YCrRu (Imma) by r2SCAN → volume 18.1 Å³ per atom
TaGa₂Ge₂ (No. 51) by r2SCAN → volume 18.1 Å³ per atom
Mn₂F₅ (No. 65) by r²SCAN+U → volume 14.7 Å³ per atom
Ta₂Bi₂O (No. 1) by r²SCAN+rVV10 → volume 23.2 Å³ per atom
Y₂Cu₂MgS₅ (No. 36) by r²SCAN+rVV10 → volume 20.8 Å³ per atom
Ti₂SnO₄ (No. 65) by r²SCAN+U+rVV10 → volume 13.0 Å³ per atom
Sc2ZrTaN5 (Cm) by r2SCAN → volume 12.4 Å³ per atom
Zn₃O₂ (No. 132) by r2SCAN → volume 20.4 Å³ per atom
GaAlO₃ (No. 160) by r2SCAN → volume 9.5 Å³ per atom
ZnMnSn2N4 (I-4) by r²SCAN+rVV10 → volume 13.7 Å³ per atom
Cu₄IrO₄ (No. 139) by r2SCAN → volume 13.0 Å³ per atom
Y₂C₃Sb (No. 8), treated as non-magnetic by r²SCAN+rVV10 → volume 18.1 Å³ per atom
VMo₃S₈ (No. 187) by r2SCAN → volume 18.9 Å³ per atom
MoS (C2/m) by r²SCAN+rVV10 → volume 17.1 Å³ per atom
Co₂Pd₂Zn₃ (No. 139) by r2SCAN → volume 13.0 Å³ per atom
Sr₂Y₂CP₂ (No. 62) by r2SCAN → volume 25.6 Å³ per atom
ZnCr₂ZrSe₆ (No. 164) by r²SCAN+rVV10 → volume 21.5 Å³ per atom
Co₂NiB₂ (No. 12) by r2SCAN → volume 8.3 Å³ per atom
HfFe4Si2 (P42/mnm), no spin by r2SCAN → volume 12.1 Å³ per atom
Li₂Cu₂O₃ (No. 71) by r2SCAN → volume 10.8 Å³ per atom
MnSi2Bi (P1) by r²SCAN+rVV10 → volume 18.0 Å³ per atom
LaBi₃O₆ (No. 63) by r²SCAN+rVV10 → volume 17.5 Å³ per atom
CoNi (No. 227) by r2SCAN → volume 10.6 Å³ per atom
YRhZnSi (Cmcm) by r2SCAN → volume 18.1 Å³ per atom
In₃C₂F (No. 1) by r2SCAN → volume 20.1 Å³ per atom
Sr₂NbVO₆ (No. 141) by r2SCAN → volume 12.4 Å³ per atom
Cu₃AlP₂ (No. 132) by r²SCAN+rVV10 → volume 14.1 Å³ per atom
CoSiTe₄ (No. 164) by r²SCAN+rVV10 → volume 24.9 Å³ per atom
CaMnTiN₃ (No. 129) by r2SCAN → volume 13.1 Å³ per atom
Co₂Pd₆B (No. 225) by r2SCAN → volume 13.9 Å³ per atom
LiFe₄N₄ (No. 87) by r2SCAN → volume 11.2 Å³ per atom
Zn₃N₂ (No. 194) by r2SCAN → volume 11.6 Å³ per atom